{"compound": "Cu2AgZn2", "space_group": "C2/m", "method": "DFT (r2SCAN)", "closest Zn–Zn contact distance [Å]": 2.58, "Cu–Zn nearest-neighbor distance [Å]": 2.60, "Ag–Zn nearest-neighbor distance [Å]": 2.64}
{"compound": "GaBiCaB2O7", "space_group": "#35", "method": "DFT (r2SCAN)", "B–O nearest-neighbor distance [Å]": 1.41, "Ga–O nearest-neighbor distance [Å]": 1.83, "Bi–O nearest-neighbor distance [Å]": 2.34, "Ca–O nearest-neighbor distance [Å]": 2.36}
{"compound": "Ni5Sn7", "space_group": "I4mm", "method": "DFT (r2SCAN)", "Ni–Sn nearest-neighbor distance [Å]": 2.50}
{"compound": "Pt9PdNb2", "space_group": "#123", "method": "DFT (r2SCAN)", "Nb–Pt nearest-neighbor distance [Å]": 2.68, "closest Pt–Pt contact distance [Å]": 2.77, "Pd–Pt nearest-neighbor distance [Å]": 2.80}